Computed values

formula	space group	functional	remark	energy of mixing ΔE_mix (reference states: Na2Ag2SeTe and Na2Ag2STe, both in space group P4mm) [meV per atom]
Na4Ag4SeSTe2	I4mm	DFT-r2SCAN	doubtful: it includes the strain energy of another functional's geometry	0.589